Crystal; Symmetry; Case; Theory; D(E) averaged from about 0.2 eV below to about 0.2 eV above E_F [states/eV per atom]
ScPdAg (010) surface; Cmcm; 13.7 Å thick; MS-B86bl; 0.669
Pd6AlSn2; P-62m; (10-10) surface, 12.1 Å film; r²SCAN; 0.335